Calculated properties

According to PBE+D2, the V_{Se}⁰ defect (site 3 of 3) in Mo2Se3Te (space group P3m1) (biaxially strained by -1.5% in the (0001) plane, supercell of 24 atoms, pure-element chemical potentials) (remark: doubtful: it includes the strain energy of another functional's geometry) has an E_form of 2.89 eV.